According to r2SCAN+rVV10, a Pd atom occupying a Sb lattice site (Pd_Sb) in monoclinic BiSbTe3 [P2/m, No. 10] (ordered alloy) has a distance from the Pd atom to its nearest neighbour, Te (charge 0) of 2.73 Å, a displacement of the Pd atom from the lattice site (charge 0) of 0.24 Å, a distance from the Pd atom to its nearest neighbour, Te (charge -1) of 2.69 Å, a displacement of the Pd atom from the lattice site (charge -1) of 0.25 Å, a distance from the Pd atom to its nearest neighbour, Te (charge -3) of 2.63 Å and a displacement of the Pd atom from the lattice site (charge -3) of 1.63 Å.